HSE06 on r2SCAN geometries gives an In atom (bonded to 4 O; to 5 O without the defect; 2.49 Å from the defect) at an O vacancy (charge 0; the missing O was bonded to 3 In; nearest metals In at 1.9 Å, In at 2.0 Å, In at 2.3 Å, In at 2.5 Å and In at 3.4 Å) in In2O3 (amorphous) (remark: such values missed their lab check, which had only other elements; a learned potential made the glass; it may ionize in a larger cell; includes a lasting rearrangement of the glass) a quadrupole coupling C_Q of ¹¹⁵In of -149 MHz.
LAK on r2SCAN geometries gives an In atom (bonded to 5 O; 2.74 Å from the defect) at an O vacancy (charge 0; the missing O was bonded to 3 In and 1 Zn; nearest metals Zn at 1.8 Å, In at 1.8 Å, In at 2.5 Å, In at 2.7 Å and Zn at 3.8 Å) in amorphous In-Zn-O with In:Zn = 2:1 (remark: such values missed their lab check, which had only other elements; a learned potential made the glass; the sign means little, as η is near 1) a quadrupole coupling C_Q of ¹¹⁵In of 289 MHz.
HSE06 on r2SCAN geometries predicts that an In atom (bonded to 5 O; 3.91 Å from the defect) at an O vacancy (charge +2; the missing O was bonded to 2 In and 2 Ga; nearest metals Ga at 2.3 Å, In at 2.4 Å, Ga at 2.4 Å, In at 2.4 Å and Ga at 3.3 Å) in amorphous In-Ga-O with In:Ga = 1:2 (remark: such values missed their lab check, which had only other elements; a learned potential made the glass) has a quadrupole coupling C_Q of ¹¹⁵In of -247 MHz.
r2SCAN gives an In atom (bonded to 4 O; 2.56 Å from the defect) at interstitial H (charge +1; as a hydroxyl; nearest metals Zn at 2.4 Å, Ga at 2.5 Å, In at 2.6 Å, In at 2.8 Å and In at 2.9 Å) in a-InGaZnO (In:Ga:Zn = 4:1:1) (remark: such values missed their lab check, which had only other elements; a learned potential made the glass) a quadrupole coupling C_Q of ¹¹⁵In of -268 MHz and a field-gradient asymmetry η of 0.08.
LAK on r2SCAN geometries gives an In atom (with a share of the trapped electrons; neighbours O at 2.07, 2.17, 2.20 and 2.27 Å; nearest metal In at 2.79 Å; 2.82 Å from the defect) at interstitial H (charge -1; as a hydroxyl; nearest metals Ga at 2.4 Å, In at 2.8 Å, In at 3.0 Å, In at 3.2 Å and Ga at 3.2 Å) in amorphous In-Ga-Zn oxide (In:Ga:Zn = 3:2:1) (remark: such values missed their lab check, which had only other elements; a learned potential made the glass; it may ionize in a larger cell; metals trap two of the electrons, and in HSE06 such forms are almost never as stable as charge +1; includes a lasting rearrangement of the glass; the sign means little, as η is near 1) a quadrupole coupling C_Q of ¹¹⁵In of -355 MHz and a field-gradient asymmetry η of 0.92.
r2SCAN gives an In atom (bonded to 5 O at 2.09 to 2.23 Å) in amorphous In-Ga-O with In:Ga = 3:1 (defect-free, quenched sample 5) (remark: such values missed their lab check, which had only other elements; a learned potential made the glass) a quadrupole coupling C_Q of ¹¹⁵In of 121 MHz and a field-gradient asymmetry η of 0.34.
LAK on r2SCAN geometries gives an In atom (bonded to 5 O and 1 H; to 5 O without the defect; 1.88 Å from the defect) at an O vacancy with one H 2.3 Å away (charge -1; as H on metal; the missing O was bonded to 1 Ga and 3 Zn; the metals nearest to the vacant site are Ga at 1.5 Å, Zn at 1.7 Å, Zn at 1.7 Å, Zn at 2.6 Å and In at 3.4 Å) in a-InGaZnO (In:Ga:Zn = 1:3:6) (remark: such values missed their lab check, which had only other elements; a learned potential made the glass; metals trap two of the electrons, and in HSE06 such forms are almost never as stable as charge +1) a quadrupole coupling C_Q of ¹¹⁵In of -104 MHz.
LAK on r2SCAN geometries gives an In atom (bonded to 5 O and 1 H; to 6 O without the defect; 2.09 Å from the defect) at an O vacancy holding one H (charge -1; as H on metal; the missing O was bonded to 3 In and 1 Zn; nearest metals In at 2.0 Å, In at 2.0 Å, Zn at 2.3 Å, In at 2.5 Å and In at 3.7 Å) in a-InGaZnO (In:Ga:Zn = 5:1:3) (remark: such values missed their lab check, which had only other elements; a learned potential made the glass; it may ionize in a larger cell; metals trap two of the electrons, and in HSE06 such forms are almost never as stable as charge +1) a quadrupole coupling C_Q of ¹¹⁵In of -133 MHz.
r2SCAN gives an In atom (bonded to 6 O; 2.81 Å from the defect) at interstitial H (charge -1; as a hydroxyl; nearest metals Zn at 2.3 Å, Zn at 2.4 Å, Zn at 2.5 Å, Zn at 2.6 Å and In at 2.8 Å) in amorphous In-Ga-Zn oxide (In:Ga:Zn = 2:1:3) (remark: such values missed their lab check, which had only other elements; a learned potential made the glass; metals trap two of the electrons, and in HSE06 such forms are almost never as stable as charge +1; includes a lasting rearrangement of the glass; the sign means little, as η is near 1) a quadrupole coupling C_Q of ¹¹⁵In of -142 MHz and a field-gradient asymmetry η of 0.92.
LAK on r2SCAN geometries gives an In atom (bonded to 6 O; 3.59 Å from the defect) at an O vacancy (charge 0; the missing O was bonded to 2 In, 1 Ga and 1 Zn; nearest metals Ga at 1.4 Å, In at 2.0 Å, In at 2.2 Å, Zn at 2.6 Å and Ga at 3.2 Å) in a-InGaZnO (In:Ga:Zn = 3:1:1) (remark: such values missed their lab check, which had only other elements; a learned potential made the glass; it may ionize in a larger cell) a quadrupole coupling C_Q of ¹¹⁵In of 268 MHz.
LAK on r2SCAN geometries gives an In atom (bonded to 6 O; 3.87 Å from the defect) at an O vacancy (charge +2; the missing O was bonded to 3 Ga; nearest metals Ga at 1.4 Å, Ga at 2.2 Å, Ga at 2.4 Å, Ga at 3.4 Å and Ga at 3.5 Å) in amorphous In-Ga oxide (In:Ga = 1:5) (remark: such values missed their lab check, which had only other elements; a learned potential made the glass; the structure isn't a minimum in HSE06; includes a lasting rearrangement of the glass) a quadrupole coupling C_Q of ¹¹⁵In of 183 MHz.
HSE06 on r2SCAN geometries gives an In atom (bonded to 5 O; 2.96 Å from the defect) at an O vacancy holding one H (charge +1; as H on metal; the missing O was bonded to 1 In and 3 Zn; nearest metals Zn at 2.0 Å, In at 2.2 Å, Zn at 2.3 Å, In at 3.0 Å and Zn at 3.1 Å) in amorphous In-Zn-O with In:Zn = 1:1 (remark: such values missed their lab check, which had only other elements; a learned potential made the glass; includes a lasting rearrangement of the glass) a quadrupole coupling C_Q of ¹¹⁵In of 260 MHz.
r2SCAN gives an In atom (neighbours O at 2.06, 2.13, 2.27 and 2.30 Å; H at 1.82 Å; nearest metal Zn at 3.29 Å; 1.82 Å from the defect) at an O vacancy holding one H (charge -1; as H on metal; the missing O was bonded to 4 In; nearest metals In at 2.0 Å, In at 2.2 Å, In at 2.3 Å, In at 2.4 Å and Zn at 3.3 Å) in amorphous In-Zn-O with In:Zn = 5:1 (remark: such values missed their lab check, which had only other elements; a learned potential made the glass; it may ionize in a larger cell; metals trap two of the electrons, and in HSE06 such forms are almost never as stable as charge +1) a quadrupole coupling C_Q of ¹¹⁵In of -321 MHz and a field-gradient asymmetry η of 0.28.
r2SCAN gives an In atom (bonded to 6 O; 3.77 Å from the defect) at an O vacancy (charge 0; the missing O was bonded to 1 In and 3 Zn; nearest metals In at 1.8 Å, Zn at 1.9 Å, Zn at 2.1 Å, Zn at 2.7 Å and Zn at 3.7 Å) in a-InGaZnO (In:Ga:Zn = 5:1:6) (remark: such values missed their lab check, which had only other elements; a learned potential made the glass) a quadrupole coupling C_Q of ¹¹⁵In of -201 MHz and a field-gradient asymmetry η of 0.66.
r2SCAN gives an In atom (bonded to 6 O; to 5 O without the defect; 3.97 Å from the defect) at interstitial H (charge +1; as a hydroxyl; nearest metals In at 2.5 Å, In at 2.6 Å, In at 2.8 Å, Ga at 2.8 Å and In at 3.1 Å) in amorphous In-Ga-O with In:Ga = 2:1 (remark: such values missed their lab check, which had only other elements; a learned potential made the glass) a quadrupole coupling C_Q of ¹¹⁵In of 323 MHz and a field-gradient asymmetry η of 0.75.
LAK on r2SCAN geometries gives an In atom (bonded to 4 O; 3.63 Å from the defect) at an O vacancy (charge +2; the missing O was bonded to 1 In, 1 Ga and 2 Zn; nearest metals Zn at 2.6 Å, In at 2.6 Å, Ga at 2.7 Å, Zn at 2.8 Å and Ga at 3.2 Å) in a-InGaZnO (In:Ga:Zn = 1:1:4) (remark: such values missed their lab check, which had only other elements; a learned potential made the glass) a quadrupole coupling C_Q of ¹¹⁵In of 232 MHz.
LAK on r2SCAN geometries predicts that an In atom (bonded to 6 O; 2.69 Å from the defect) at interstitial H (charge +1; as a hydroxyl; nearest metals Zn at 2.4 Å, Zn at 2.5 Å, Zn at 2.6 Å, Zn at 2.7 Å and In at 2.7 Å) in amorphous In-Zn-O with In:Zn = 1:2 (remark: such values missed their lab check, which had only other elements; a learned potential made the glass) has a quadrupole coupling C_Q of ¹¹⁵In of -184 MHz.
LAK on r2SCAN geometries predicts that an In atom (bonded to 6 O; 3.91 Å from the defect) at two interstitial H from a split H2 (charge 0; as one H on metal and a hydroxyl; the metals nearest to either H are Zn at 1.6 Å, Zn at 1.9 Å, Ga at 2.3 Å, Zn at 2.5 Å and In at 2.7 Å) in amorphous In-Ga-Zn oxide (In:Ga:Zn = 3:1:2) (remark: such values missed their lab check, which had only other elements; a learned potential made the glass; includes a lasting rearrangement of the glass) has a quadrupole coupling C_Q of ¹¹⁵In of 177 MHz.
LAK on r2SCAN geometries predicts that an In atom (bonded to 4 O; to 5 O without the defect; 2.23 Å from the defect) at an O vacancy (charge 0; the missing O was bonded to 2 In and 2 Zn; nearest metals Zn at 1.8 Å, In at 2.2 Å, In at 2.2 Å, Zn at 2.4 Å and Zn at 3.1 Å) in amorphous In-Zn-O with In:Zn = 1:3 (remark: such values missed their lab check, which had only other elements; a learned potential made the glass; it may ionize in a larger cell) has a quadrupole coupling C_Q of ¹¹⁵In of 125 MHz.
HSE06 on r2SCAN geometries predicts that an In atom (bonded to 6 O at 2.10 to 2.30 Å) in amorphous In-Zn-O with In:Zn = 1:5 (defect-free, quenched sample 3) (remark: such values missed their lab check, which had only other elements; a learned potential made the glass) has a quadrupole coupling C_Q of ¹¹⁵In of 128 MHz.
LAK on r2SCAN geometries predicts that an In atom (bonded to 6 O; 3.93 Å from the defect) at an O vacancy holding one H (charge -1; as H on metal; the missing O was bonded to 2 Ga; nearest metals Ga at 1.9 Å, Ga at 2.3 Å, Zn at 2.6 Å, Ga at 2.9 Å and Zn at 3.0 Å) in a-InGaZnO (In:Ga:Zn = 1:4:1) (remark: such values missed their lab check, which had only other elements; a learned potential made the glass; metals trap two of the electrons, and in HSE06 such forms are almost never as stable as charge +1) has a quadrupole coupling C_Q of ¹¹⁵In of 96 MHz.
LAK on r2SCAN geometries predicts that an In atom (bonded to 5 O; 3.54 Å from the defect) (the higher in coupling of 2 such) at an O vacancy (charge 0; the missing O was bonded to 3 In and 1 Ga; nearest metals Ga at 1.7 Å, In at 1.9 Å, In at 2.4 Å, In at 2.9 Å and In at 3.5 Å) in a-InGaZnO (In:Ga:Zn = 10:1:1) (remark: such values missed their lab check, which had only other elements; a learned potential made the glass) has a quadrupole coupling C_Q of ¹¹⁵In of -148 MHz.
HSE06 on r2SCAN geometries gives an In atom (bonded to 6 O; to 5 O without the defect; 2.63 Å from the defect) at interstitial H (charge +1; as a hydroxyl; nearest metals In at 2.6 Å, Zn at 2.7 Å, In at 2.7 Å, Ga at 2.7 Å and In at 3.0 Å) in a-InGaZnO (In:Ga:Zn = 2:1:2) (remark: such values missed their lab check, which had only other elements; a learned potential made the glass) a quadrupole coupling C_Q of ¹¹⁵In of 303 MHz.
r2SCAN predicts that an In atom (bonded to 6 O; 3.22 Å from the defect) at interstitial H (charge +1; as a hydroxyl; nearest metals Ga at 2.4 Å, Ga at 2.5 Å, Ga at 2.5 Å, Ga at 2.6 Å and In at 3.2 Å) in amorphous In-Ga-O with In:Ga = 1:1 (remark: such values missed their lab check, which had only other elements; a learned potential made the glass) has a quadrupole coupling C_Q of ¹¹⁵In of -50 MHz and a field-gradient asymmetry η of 0.65.
r2SCAN predicts that an In atom (bonded to 5 O; 3.14 Å from the defect) at an O vacancy (charge +2; the missing O was bonded to 1 In and 2 Ga; nearest metals Ga at 2.2 Å, In at 2.2 Å, Ga at 2.8 Å, Zn at 3.0 Å and In at 3.1 Å) in a-InGaZnO (In:Ga:Zn = 2:3:1) (remark: such values missed their lab check, which had only other elements; a learned potential made the glass; the sign means little, as η is near 1) has a quadrupole coupling C_Q of ¹¹⁵In of -158 MHz and a field-gradient asymmetry η of 0.95.
LAK on r2SCAN geometries predicts that an In atom (bonded to 6 O; 3.53 Å from the defect) at interstitial H (charge -1; as a hydroxyl; nearest metals Ga at 2.4 Å, Ga at 2.5 Å, In at 3.1 Å, Ga at 3.3 Å and Ga at 3.3 Å) in a-InGaZnO (In:Ga:Zn = 1:2:1) (remark: such values missed their lab check, which had only other elements; a learned potential made the glass; metals trap two of the electrons, and in HSE06 such forms are almost never as stable as charge +1; includes a lasting rearrangement of the glass) has a quadrupole coupling C_Q of ¹¹⁵In of -200 MHz.